formula  symmetry  case  theory  remark  result
rhombohedral perovskite lanthanum aluminate  -  defect pair of strontium at the lanthanum position and fluorine at the oxygen position (Sr(La)–F(O)), charge 0, atom: F with 2 Al at 2.01 to 2.02 Å, 1 Sr at 2.54 Å and 3 La at 2.75 to 2.91 Å, part of the defect  DFT (r2SCAN)  -  Bader charge of F (ground state) -0.91 e
cubic yttrium oxide  -  defect pair of germanium at the yttrium position and fluorine at the oxygen position (Ge(Y)–F(O)), charge -2, on the Y site with 6 O at 2.25 to 2.33 Å, atom: F with 3 Y at 2.20 to 2.38 Å and 4 O at 2.75 to 2.82 Å, part of the defect  DFT (r2SCAN)  -  Bader charge of F (ground state) -0.85 e
AlTa2C  P63/mmc  F bound to the Ta vacancy, F next to 3 Al and 1 Ta  DFT (r2SCAN)  -  Bader charge of F -1.03 e; Bader volume of F 11.7 Å³
pristine β-Si3N4(0001)  -  F atom (bonded to Si of the surface; F-surface Si 1.59 Å; one of 3 alike) of reacted SF6 (split into F2S (on N) and 4 × F (on Si)), coverage 0.67 per nm²  r2SCAN on r2SCAN+rVV10 geometries  the surface is metastable, as it has a lower form; other products may be lower  Bader charge of F (ground state) -0.86 e; Bader charge of F (with the core hole, counting its charge) -0.05 e; adsorbate's gain of Bader electrons with the core hole (which overstates the charge transfer) 0.16; range of the initial-state F 1s shifts over the like atoms (highest less lowest) 0.32 eV
bare MgO(100)  -  F atom (in C5HF6O2; bonded to C; one of 6 alike) of reacted hexafluoroacetylacetone (enol) (split into C5HF6O2 (on Mg) and H (on O)), coverage 0.71 per nm²  r2SCAN on r2SCAN+rVV10 geometries  other products may be lower  Bader charge of F (ground state) -0.69 e; Bader charge of F (with the core hole, counting its charge) 0.04 e; adsorbate's gain of Bader electrons with the core hole (which overstates the charge transfer) 0.11; range of the initial-state F 1s shifts over the like atoms (highest less lowest) 0.22 eV
clean monoclinic ZrO2(-111) slab  -  F atom (bonded to Si; F-Si 1.58 Å) of intact adsorbed SiF4, coverage 0.75 per nm²  r2SCAN on r2SCAN+rVV10 geometries  at best metastable, as a reacted form is lower  Bader charge of F (ground state) -0.82 e; Bader charge of F (with the core hole, counting its charge) 0.01 e; adsorbate's gain of Bader electrons with the core hole (which overstates the charge transfer) 0.15
fully H-covered Si(111) (one terminal H per top Si)  -  F atom (bonded to Ta; F-Ta 1.84 Å) of intact adsorbed TaF5, coverage 0.87 per nm²  r2SCAN on r2SCAN+rVV10 geometries  -  Bader charge of F (ground state) -0.60 e; Bader charge of F (with the core hole, counting its charge) 0.08 e; adsorbate's gain of Bader electrons with the core hole (which overstates the charge transfer) 0.16
4H-silicon carbide  -  defect pair of fluorine at the carbon position and aluminum at the silicon position (F(C)–Al(Si)), 4H polytype, charge 0, on the C site with 4 Si at 1.89 Å and the Si site with 4 C at 1.89 to 1.90 Å, atom: F with 1 Si at 1.70 Å and 1 Al at 1.85 Å, part of the defect  DFT (r2SCAN)  -  Bader charge of F (ground state) -0.98 e
clean (0001) surface of hexagonal La2O3  -  F atom (bonded to 3 La of the surface) of reacted F2 (split into 2 × F (on La)), coverage 0.83 per nm²  r2SCAN on r2SCAN+rVV10 geometries  other products may be lower  Bader charge of F (ground state) -0.81 e
clean monoclinic HfO2(001) slab  -  F atom (bonded to C; F-C 1.43 Å; one of 2 alike) of intact adsorbed hexafluorobutadiene, coverage 0.95 per nm²  r2SCAN on r2SCAN+rVV10 geometries  the surface is metastable, as it has a lower form; at best metastable, as a reacted form is lower; a bond of the surface opens  Bader charge of F (ground state) -0.64 e; Bader charge of F (with the core hole, counting its charge) 0.04 e; adsorbate's gain of Bader electrons with the core hole (which overstates the charge transfer) 0.17; range of the initial-state F 1s shifts over the like atoms (highest less lowest) 0.88 eV
hafnium carbide (HfC)  Fm-3m  F bound to the Hf vacancy, F next to 5 Hf and 1 C, host C displaced off the lattice sites  DFT (r2SCAN)  -  Bader charge of F -0.86 e; Bader volume of F 11.0 Å³